Formula, Symmetry, Case, Functional, Remark, Result
Pb2SnSe3, I4/mmm, "(100) surface, 6.4 Å film", LDA, doubtful, WF 4.5 eV
YSb2O4Br, P4/mmm, -, PBEsol, -, lattice parameter a 3.778 Å; c-axis lattice parameter 8.887 Å; ρ 6.235 g/cm3; nearest-neighbor distance averaged over all atoms 2.331 Å; average distance from Sb to its 4 nearest neighbors 2.160 Å
Mg6AlSn, "P-6m2, hexagonal", "In_Mg defect (site 2 of 2), substituted fraction x = 1/18", PBEsol, doubtful: it includes the strain energy of another functional's geometry, substitutional energy 0.0 eV
B6PN5, -, sheet, GFN1-xTB (tight binding), -, average in-plane Young's modulus of the sheet 219.3 N/m